Simulation summary

When the ordered Mg0.8Zn0.2O(010) surface (Immm) (4.2-Å-thick slab) is calculated with GGA-PBEsol, the E_vac − E_VBM is 5.0 eV.

When the NbTaO5(010) surface (P21/m) (5.7-Å-thick slab) is calculated with GGA-PBEsol, the E_vac − E_VBM is 6.2 eV.

When a (110) film of ZnSnSb2 (about 9 Å thick) is calculated with PBE+D3, the E_vac − E_VBM is 4.5 eV.

We ran HSE06@PBE on the rock-salt LiI(110) surface (4.3-Å-thick slab) and found that its E_vac − E_VBM is 6.7 eV. When LiI (Fm-3m) is measured, the ionisation energy is 7.3 eV (photoemission threshold).

We ran PBEsol+D3(BJ) on a two-dimensional crystal of tetradymite-type Sb2SeTe2 (R-3m) (3-layer slab) and found that its E_vac − E_VBM is 4.7 eV.

We ran r2SCAN+rVV10 on a sheet of 1T-SnSe2 (P-3m1) (1 layer) and found that its E_vac − E_VBM is 6.3 eV.

We ran r²SCAN on the ordered Ga0.8Al0.2As(010) surface (Cm) (4.0-Å-thick slab) and found that its E_vac − E_VBM is 5.5 eV.

When a sheet of WSeTe (P-3m1) (3 layers) is calculated with r2SCAN+rVV10 (remark: doubtful), the E_vac − E_VBM is 4.2 eV.

We ran GGA-PBEsol on the GaLiNa2As2(110) surface (Cmce) (13.9-Å-thick slab) and found that its E_vac − E_VBM is 4.2 eV.

When the ordered CuGa0.5Al0.5O2(001) surface (Pnnm) (7.3-Å-thick slab) is calculated with LAK, the E_vac − E_VBM is 4.7 eV.

We ran GGA-PBE on the ordered PbS0.75Se0.25(10-10) surface (R-3m) (6.2-Å-thick slab) and found that its E_vac − E_VBM is 4.6 eV.

We ran HSE06@PBE on a (100) film of HfO2 (about 10 Å thick, with Se for the outermost O) and found that its E_vac − E_VBM is 6.2 eV.